Q: What does HSE06+D3(BJ) give for trigonal SnHfS2Te2 (space group P3m1, #156)?
A: The density of states within about 0.4 eV of the Fermi energy is 0.188 states/eV per atom.

Task: estimate the r²SCAN+D3(BJ)-ATM result for rhombohedral In4Zn4PO9 (space group R3m, #160) (middle impurity pair) (remark: doubtful: the reference from which the result counts may be unsound).
Answer: energy of the pair relative to the two isolated defects 2.262 eV